Calculated properties

Sr₂NH (space group Fd3̄m, cubic) was studied in r²SCAN+D3(BJ), where its mean electron mass equals 0.72 electron masses. Within DFT (PBEsol), CaGa₂S₄ (space group I4/m, tetragonal) is found to have a mean electron mass of 0.56 electron masses. Within DFT (PBEsol), K₂ZrTiO₆ (space group Cm, monoclinic) (under uniaxial strain of +1.6% in the [100] direction) is found to have a mean electron mass of 1.39 electron masses. Au₂ZnGeS₄ (space group Pmn2₁, orthorhombic) was studied in DFT-LDA, where its mean electron mass equals 0.37 electron masses.